DFT results

Crystal; Space group; Case; Functional; Remark; Result
cesium palladium telluride Cs2PdTe2; Immm, orthorhombic; (100) surface plane, slab thickness = 8.1 Å; r2SCAN; -; electron affinity χ 2.28 eV
La2OSe2; Cmc2_1, orthorhombic; (100) surface plane, slab thickness = 8.3 Å; HSE06; -; surface energy per unit area 0.78 J/m2
MAX-phase CGaMo2; -; Se replacing C, 1-in-8 replacement; PBEsol; -; density of electronic states g(E) within roughly 0.4 eV on either side of the Fermi level 0.562 states/eV per atom
AsBa2Ge2Se7Sr2; P1, triclinic; widely separated impurity pair; LDA; doubtful: it includes the strain energy of another functional's geometry; defect–defect interaction energy (negative if attractive) -0.813 eV
MgCd3STe3; P3m1; Se substituting for S, 1 in 4; HSE06; -; "theoretical width of the largest electronic gap close to EF 1.630 eV; theoretical HOMO-LUMO gap 1.630 eV"
zinc bismuth manganese oxide ZnBi2MnO6; R3, rhombohedral; neutral Bi monovacancy (site 2 of 2), cell size N_atoms = 30; PBEsol+U; -; theoretical HOMO-LUMO gap 0.177 eV
AsBaO6V; P312, trigonal; (11-20) surface plane, slab thickness = 7.5 Å; HSE06; -; ionization potential 8.07 eV
LaYGa2 intermetallic; P4/mmm, tetragonal; (110) surface plane, slab thickness = 10.2 Å; PBEsol; -; density of electronic states g(E) within roughly 0.2 eV on either side of the Fermi level 0.676 states/eV per atom